DFT results

We ran DFT-PBEsol on AlSb (F-43m) (+3% biaxial strain in the (111) plane, other dimensions held) and found that its harmonic mean of the directional hole effective masses is 0.148 m0, its elastic strain energy is 20.07 meV/atom and its average in-plane stress (tensile positive) is 3.458 GPa. Experiment gives unstrained AlSb (F-43m) a hole mass of 0.4 m_e (mean value).
We ran DFT-PBE on GeSi5 (P3m1) and found that its harmonic mean of the directional hole effective masses is 0.196 m0.
We ran vdW-DF2 on ZrNBr (Pmmn) (on the lattice of ZrNI) and found that its harmonic mean of the directional hole effective masses is 0.971 m0.
We ran DFT-PBE on GaAlSb2 (Cm) and found that its harmonic mean of the directional hole effective masses is 0.145 m0.
When beta-quartz SiO2 (+2% (11-20) biaxial strain) is calculated with PBE+D3(BJ) (remark: doubtful), the harmonic mean of the directional hole effective masses is 2.607 m0.
We ran DFT-PBEsol on In2GaAlN4 (Cm) and found that its harmonic mean of the directional hole effective masses is 0.225 m0.
When HfSi2N4 (Cc) is calculated with DFT-PBE (remark: doubtful), the harmonic mean of the directional hole effective masses is 2.643 m0.
When rock-salt CaS (+1.5% (001) biaxial strain) is calculated with PBE+D3, the harmonic mean of the directional hole effective masses is 0.503 m0, the elastic strain energy is 4.406 meV/atom and the average in-plane stress (tensile positive) is 1.972 GPa.
When ZrSi4GeN8 (I-4) is calculated with GFN1-xTB (tight binding) (remark: doubtful), the harmonic mean of the directional hole effective masses is 7.667 m0.
When CaZnO2 (R-3m) is calculated with DFT (r2SCAN) (remark: doubtful), the harmonic mean of the directional hole effective masses is 1.018 m0.
When Zn2TiSiO6 (R3) is calculated with DFT-PBEsol, the harmonic mean of the directional hole effective masses is 2.236 m0.
We ran DFT (r2SCAN) on TiGeSi2O8 (Immm) (+2% biaxial strain in the (100) plane) and found that its harmonic mean of the directional hole effective masses is 1.643 m0, its elastic strain energy is 9.125 meV/atom and its average in-plane stress (tensile positive) is 8.398 GPa.
We ran DFT-PBEsol on Al6PAs5 (P3m1) and found that its harmonic mean of the directional hole effective masses is 0.259 m0, its G_VRH is 40.51 GPa, its polycrystalline Young's modulus (Hill) is 102.9 GPa, its second-order elastic constant C11 is 136.6 GPa and its second-order elastic constant C12 is 47.99 GPa.
When Cd2Zn3S4Se (R3m) is calculated with WC, the harmonic mean of the directional hole effective masses is 0.322 m0.
When MgPb3O4 (I4mm) (+0.75% (001) biaxial strain) is calculated with DFT (LDA) (remark: doubtful), the harmonic mean of the directional hole effective masses is 2.437 m0.
We ran DFT-PBEsol on Al4Sb3P (P-43m) and found that its harmonic mean of the directional hole effective masses is 0.197 m0.
We ran DFT-PBE on Pb2SnHfO6 (R3m) (-1.5% uniaxial strain along [11-20]) (remark: doubtful) and found that its harmonic mean of the directional hole effective masses is 0.962 m0.
When Sn3GeSi2N8 (Pm) (-2.4% (001) biaxial strain) is calculated with DFT-PBEsol (remark: doubtful), the harmonic mean of the directional hole effective masses is 1.331 m0.
We ran DFT-PBEsol on delafossite CuRhO2 (R-3m) and found that its harmonic mean of the directional hole effective masses is 1.966 m0.
When Sc4InN5 (C2/m) is calculated with DFT-PBEsol, the harmonic mean of the directional hole effective masses is 0.520 m0, the G_VRH is 141.0 GPa, the polycrystalline Young's modulus (Hill) is 344.2 GPa, the ν_VRH is 0.220 and the polycrystalline longitudinal elastic wave velocity vl is 8.614 km s⁻¹.
We ran DFT-PBEsol on PbAl2HfO6 (P4/mmm) (at p = 2 GPa) (remark: doubtful) and found that its harmonic mean of the directional hole effective masses is 0.461 m0.
We ran PBE+rVV10L on SnSiO4 (F-43m) (remark: doubtful) and found that its harmonic mean of the directional hole effective masses is 2.505 m0.
We ran DFT (r2SCAN) on MgTiO3 (C2/m) and found that its harmonic mean of the directional hole effective masses is 2.494 m0.
When CdMg3S3Te (P3m1) ((0001) in-plane biaxial strain of +2%, no out-of-plane cell relaxation) is calculated with DFT (LDA), the harmonic mean of the directional hole effective masses is 0.432 m0.
We ran DFT (r2SCAN) on BaCdAsF (P4/nmm) and found that its harmonic mean of the directional hole effective masses is 0.425 m0.
We ran PBE+U on ScBi2FeO6 (R3) ((0001) in-plane biaxial strain of +2%, no out-of-plane cell relaxation) and found that its harmonic mean of the directional hole effective masses is 1.675 m0 and its maximum site-projected spin moment is 4.236 Bohr magnetons.
When Zn6SSe3Te2 (P3m1) is calculated with DFT (r2SCAN), the harmonic mean of the directional hole effective masses is 0.311 m0.
When InGa2AlO6 (R3) (under +1.12% shear between [0001] and [11-20]) is calculated with DFT-PBEsol (remark: doubtful), the harmonic mean of the directional hole effective masses is 1.842 m0.
We ran DFT (LDA) on ScLuAl2O6 (I-42m) and found that its harmonic mean of the directional hole effective masses is 1.110 m0.
We ran DFT (LDA) on InGa3P4 (R3m) (ε_[1-100] = +2.4%, uniaxial) and found that its harmonic mean of the directional hole effective masses is 0.195 m0, its elastic strain energy is 4.715 meV/atom and its σ_uniaxial (tensile > 0) is 2.992 GPa.
When hexagonal WO3 (P6/mmm) is calculated with DFT (r2SCAN), the harmonic mean of the directional hole effective masses is 1.872 m0.
When Sc2Ga3AlN6 (P2/m) is calculated with DFT-PBE (remark: doubtful), the harmonic mean of the directional hole effective masses is 0.608 m0.